DFT results

compound  symmetry  system  method  result
As2CaK2Mg  No. 115  -  PET-OMat-S (machine-learned potential)  isotropic shear modulus μ (Hill approximation) 14.54 GPa; Young's modulus (Voigt–Reuss–Hill average) 36.30 GPa; single-crystal elastic constant C11 51.06 GPa; single-crystal elastic constant C12 9.04 GPa; single-crystal elastic constant C13 14.46 GPa; single-crystal elastic constant C33 39.16 GPa
BaCa5HfO8  Immm  -  PBEsol  isotropic shear modulus μ (Hill approximation) 61.58 GPa; Young's modulus (Voigt–Reuss–Hill average) 153.5 GPa; max. Γ phonon freq. (computed cell) 594.9 cm-1; ΔE_mix vs. Fm-3m Ba6HfO8 and Fm-3m Ca6HfO8 56.26 meV per atom; Poisson's ratio from the Hill-averaged bulk and shear moduli 0.246; isotropic aggregate V_P 6.253 km s⁻¹
LaMgNO  No. 123  -  PET-OMAD-S (machine-learned potential)  isotropic shear modulus μ (Hill approximation) 61.15 GPa; Young's modulus (Voigt–Reuss–Hill average) 163.3 GPa; single-crystal elastic constant C11 229.4 GPa; single-crystal elastic constant C12 137.9 GPa; single-crystal elastic constant C13 128.5 GPa; single-crystal elastic constant C33 238.5 GPa
Y2HfTi3Ir4  C222  -  PET-OMat-S (machine-learned potential)  isotropic shear modulus μ (Hill approximation) 35.22 GPa; Young's modulus (Voigt–Reuss–Hill average) 97.55 GPa; max. Γ phonon freq. (computed cell) 311.4 cm-1; ΔE_mix vs. I4/mmm YTi2Ir2 and I4/mmm YHf2Ir2 11.28 meV per atom; Poisson's ratio from the Hill-averaged bulk and shear moduli 0.385; isotropic aggregate V_P 4.230 km s⁻¹
K2LiNaS4Zn2  No. 21  -  PET-OMAD-S (machine-learned potential)  isotropic shear modulus μ (Hill approximation) 13.98 GPa; Young's modulus (Voigt–Reuss–Hill average) 36.08 GPa; Poisson's ratio from the Hill-averaged bulk and shear moduli 0.290; isotropic aggregate V_P 4.061 km s⁻¹; transverse acoustic velocity v_T in polycrystalline form 2.207 km s⁻¹; Debye characteristic temperature from elastic data 264.7 K
Mg7O8Sr  No. 156  -  rigid-ion Morse (force field)  isotropic shear modulus μ (Hill approximation) 20.47 GPa; Young's modulus (Voigt–Reuss–Hill average) 57.61 GPa; single-crystal elastic constant C11 133.4 GPa; single-crystal elastic constant C12 100.7 GPa; single-crystal elastic constant C13 88.95 GPa; single-crystal elastic constant C33 113.2 GPa
LaO4V  No. 88  started as C2/c  r2SCAN  isotropic shear modulus μ (Hill approximation) 48.09 GPa; Young's modulus (Voigt–Reuss–Hill average) 128.9 GPa; energy relative to the I41/amd phase 17.49 meV per atom; Poisson's ratio from the Hill-averaged bulk and shear moduli 0.340; isotropic aggregate V_P 6.166 km s⁻¹
La3O8Y  No. 8  -  MACE-MPA-0 (machine-learned potential)  isotropic shear modulus μ (Hill approximation) 48.58 GPa; Young's modulus (Voigt–Reuss–Hill average) 129.8 GPa; Poisson's ratio from the Hill-averaged bulk and shear moduli 0.336; isotropic aggregate V_P 5.804 km s⁻¹; transverse acoustic velocity v_T in polycrystalline form 2.884 km s⁻¹; Debye characteristic temperature from elastic data 390.6 K
Rb3GaH6  Fm-3m  -  PET-OMat-S (machine-learned potential)  isotropic shear modulus μ (Hill approximation) 10.58 GPa; Young's modulus (Voigt–Reuss–Hill average) 27.36 GPa; single-crystal elastic constant C11 40.17 GPa; single-crystal elastic constant C12 13.02 GPa; single-crystal elastic constant C44 8.95 GPa; Poisson's ratio from the Hill-averaged bulk and shear moduli 0.293
CdO4Zn3  No. 166  -  PBEsol  isotropic shear modulus μ (Hill approximation) 59.93 GPa; Young's modulus (Voigt–Reuss–Hill average) 161.3 GPa; single-crystal elastic constant C11 254.8 GPa; single-crystal elastic constant C12 138.4 GPa; single-crystal elastic constant C13 126.2 GPa
MoPd3  No. 25  -  PET-OMAD-S (machine-learned potential)  isotropic shear modulus μ (Hill approximation) 78.01 GPa; Young's modulus (Voigt–Reuss–Hill average) 209.6 GPa; Poisson's ratio from the Hill-averaged bulk and shear moduli 0.344; isotropic aggregate V_P 5.260 km s⁻¹; transverse acoustic velocity v_T in polycrystalline form 2.567 km s⁻¹; Debye characteristic temperature from elastic data 351.6 K
SrCaCu2Ga2  P-3m1  -  PET-OMAD-S (machine-learned potential)  isotropic shear modulus μ (Hill approximation) 17.08 GPa; Young's modulus (Voigt–Reuss–Hill average) 45.48 GPa; single-crystal elastic constant C11 92.97 GPa; single-crystal elastic constant C12 52.52 GPa; single-crystal elastic constant C13 40.97 GPa; single-crystal elastic constant C33 36.06 GPa
AsGa6P4Sb  No. 156  -  PET-OMAD-S (machine-learned potential)  isotropic shear modulus μ (Hill approximation) 37.75 GPa; Young's modulus (Voigt–Reuss–Hill average) 95.65 GPa; single-crystal elastic constant C11 119.9 GPa; single-crystal elastic constant C12 48.85 GPa; single-crystal elastic constant C13 32.16 GPa; single-crystal elastic constant C33 149.8 GPa
Cu2HfSe5Sr2  No. 12  -  MACE-MPA-0 (machine-learned potential)  isotropic shear modulus μ (Hill approximation) 23.29 GPa; Young's modulus (Voigt–Reuss–Hill average) 59.50 GPa; Poisson's ratio from the Hill-averaged bulk and shear moduli 0.277; isotropic aggregate V_P 3.525 km s⁻¹; transverse acoustic velocity v_T in polycrystalline form 1.957 km s⁻¹; Debye characteristic temperature from elastic data 225.3 K
Al3CCr8  No. 89  -  PET-OMat-S (machine-learned potential)  isotropic shear modulus μ (Hill approximation) 56.52 GPa; Young's modulus (Voigt–Reuss–Hill average) 152.1 GPa; single-crystal elastic constant C11 232.3 GPa; single-crystal elastic constant C12 183.1 GPa; single-crystal elastic constant C13 107.1 GPa; single-crystal elastic constant C33 231.2 GPa
Ti2VSn  P4/mmm  -  PET-OMat-S (machine-learned potential)  isotropic shear modulus μ (Hill approximation) 49.28 GPa; Young's modulus (Voigt–Reuss–Hill average) 129.4 GPa; single-crystal elastic constant C11 152.5 GPa; single-crystal elastic constant C12 106.3 GPa; single-crystal elastic constant C13 84.11 GPa; single-crystal elastic constant C33 183.7 GPa
Ga3Ge4InPt4  No. 215  -  MACE-MPA-0 (machine-learned potential)  isotropic shear modulus μ (Hill approximation) 21.29 GPa; Young's modulus (Voigt–Reuss–Hill average) 59.55 GPa; single-crystal elastic constant C11 118.9 GPa; single-crystal elastic constant C12 87.38 GPa; single-crystal elastic constant C44 26.02 GPa; Poisson's ratio from the Hill-averaged bulk and shear moduli 0.399
BrIIn2  No. 2  -  rVV10  isotropic shear modulus μ (Hill approximation) 4.16 GPa; Young's modulus (Voigt–Reuss–Hill average) 11.31 GPa; Poisson's ratio from the Hill-averaged bulk and shear moduli 0.358
AlBa2O6Ta  No. 225  -  MACE-MPA-0+D3(BJ) (machine-learned potential)  isotropic shear modulus μ (Hill approximation) 101.2 GPa; Young's modulus (Voigt–Reuss–Hill average) 253.2 GPa; single-crystal elastic constant C11 263.3 GPa; single-crystal elastic constant C12 122.9 GPa; single-crystal elastic constant C44 129.3 GPa; Poisson's ratio from the Hill-averaged bulk and shear moduli 0.251
AlAsCdSe  No. 160  -  PBEsol  isotropic shear modulus μ (Hill approximation) 26.06 GPa; Young's modulus (Voigt–Reuss–Hill average) 68.49 GPa; single-crystal elastic constant C11 99.00 GPa; single-crystal elastic constant C12 41.46 GPa; single-crystal elastic constant C13 39.00 GPa
L12 Pd3Sn  Pm-3m  -  PBEsol  isotropic shear modulus μ (Hill approximation) 67.60 GPa; Young's modulus (Voigt–Reuss–Hill average) 180.2 GPa; single-crystal elastic constant C11 246.2 GPa; single-crystal elastic constant C12 146.2 GPa; single-crystal elastic constant C44 82.70 GPa; Poisson's ratio from the Hill-averaged bulk and shear moduli 0.333
GeP8Si5  No. 166  -  MACE-MPA-0 (machine-learned potential)  isotropic shear modulus μ (Hill approximation) 34.71 GPa; Young's modulus (Voigt–Reuss–Hill average) 94.07 GPa; max. Γ phonon freq. (computed cell) 423.3 cm-1; ΔE_mix vs. Fd-3m Ge3P4 and Fd-3m Si3P4 13.83 meV per atom; Poisson's ratio from the Hill-averaged bulk and shear moduli 0.355; isotropic aggregate V_P 7.057 km s⁻¹
HfInMg2Rh4  No. 123  -  PBEsol  isotropic shear modulus μ (Hill approximation) 79.75 GPa; Young's modulus (Voigt–Reuss–Hill average) 205.8 GPa; single-crystal elastic constant C11 272.8 GPa; single-crystal elastic constant C12 97.59 GPa; single-crystal elastic constant C13 122.5 GPa; single-crystal elastic constant C33 243.5 GPa
Mn3Ru  No. 221  -  PET-OMat-S (machine-learned potential)  isotropic shear modulus μ (Hill approximation) 67.32 GPa; Young's modulus (Voigt–Reuss–Hill average) 173.0 GPa; single-crystal elastic constant C11 174.7 GPa; single-crystal elastic constant C12 113.8 GPa; single-crystal elastic constant C44 113.6 GPa; Poisson's ratio from the Hill-averaged bulk and shear moduli 0.285
Sb2ZnZr  No. 38  -  PET-OMat-S (machine-learned potential)  isotropic shear modulus μ (Hill approximation) 21.00 GPa; Young's modulus (Voigt–Reuss–Hill average) 57.49 GPa; Poisson's ratio from the Hill-averaged bulk and shear moduli 0.369; isotropic aggregate V_P 3.718 km s⁻¹; transverse acoustic velocity v_T in polycrystalline form 1.694 km s⁻¹; Debye characteristic temperature from elastic data 200.8 K
V4Pd  Fmmm  -  PET-OMat-S (machine-learned potential)  isotropic shear modulus μ (Hill approximation) 40.75 GPa; Young's modulus (Voigt–Reuss–Hill average) 113.5 GPa; Poisson's ratio from the Hill-averaged bulk and shear moduli 0.392; isotropic aggregate V_P 5.556 km s⁻¹; transverse acoustic velocity v_T in polycrystalline form 2.338 km s⁻¹; Debye characteristic temperature from elastic data 328.0 K
BaSrCaTeO6  Cm  -  r2SCAN  isotropic shear modulus μ (Hill approximation) 32.30 GPa; Young's modulus (Voigt–Reuss–Hill average) 88.85 GPa; Poisson's ratio from the Hill-averaged bulk and shear moduli 0.375; isotropic aggregate V_P 5.366 km s⁻¹; transverse acoustic velocity v_T in polycrystalline form 2.398 km s⁻¹
BGaP2  No. 160  -  PBEsol  isotropic shear modulus μ (Hill approximation) 80.57 GPa; Young's modulus (Voigt–Reuss–Hill average) 194.9 GPa; single-crystal elastic constant C11 212.6 GPa; single-crystal elastic constant C12 51.90 GPa; single-crystal elastic constant C13 50.54 GPa
HRbSn  No. 11  -  PET-MAD-S 1.6 (machine-learned potential)  isotropic shear modulus μ (Hill approximation) 8.78 GPa; Young's modulus (Voigt–Reuss–Hill average) 21.67 GPa; Poisson's ratio from the Hill-averaged bulk and shear moduli 0.234; isotropic aggregate V_P 2.612 km s⁻¹; transverse acoustic velocity v_T in polycrystalline form 1.539 km s⁻¹; Debye characteristic temperature from elastic data 162.3 K
GeMgO3  No. 155  -  PBEsol  isotropic shear modulus μ (Hill approximation) 102.2 GPa; Young's modulus (Voigt–Reuss–Hill average) 258.6 GPa; single-crystal elastic constant C11 319.5 GPa; single-crystal elastic constant C12 128.9 GPa; single-crystal elastic constant C13 100.0 GPa
Mg2Zn3S4Se  Imm2  -  PBEsol  isotropic shear modulus μ (Hill approximation) 24.63 GPa; Young's modulus (Voigt–Reuss–Hill average) 65.80 GPa; Poisson's ratio from the Hill-averaged bulk and shear moduli 0.336; isotropic aggregate V_P 5.294 km s⁻¹; transverse acoustic velocity v_T in polycrystalline form 2.633 km s⁻¹
HK3Te  No. 221  -  PBEsol  isotropic shear modulus μ (Hill approximation) 12.71 GPa; Young's modulus (Voigt–Reuss–Hill average) 30.47 GPa; single-crystal elastic constant C11 36.41 GPa; single-crystal elastic constant C12 7.11 GPa; single-crystal elastic constant C44 11.55 GPa